Calculated properties

monoclinic Zr2Y3CaN6 (100) [C2/m], t_film = 14.2 Å | HSE12s | calculated band-gap energy: 0.00 eV
orthorhombic AgCu5Sc4 [Amm2] | HSE06 hybrid DFT | calculated band-gap energy: 0.00 eV